{"compound": "bare W(110) surface", "system": "inhibitor layer of (dimethylamino)dimethyl(3,3,3-trifluoropropyl)silane (bound by SiMe2(C2H4CF3)(NMe2) → SiC6H13NF3* + CH3*), 1.48 nm² periodic slab, molecular surface concentration 0.7 nm⁻²", "method": "r2SCAN+rVV10", "remark": "this form may be reached only by further steps", "mean length of the Si-W bonds to the surface [Å]": 2.70, "mean length of the N-W bonds to the surface [Å]": 2.27, "mean Bader charge of a molecule's largest adsorbed fragment [e]": -0.38, "change in the cell's dipole moment from the uninhibited surface (positive if its positive end points outward) [e Å]": 0.75}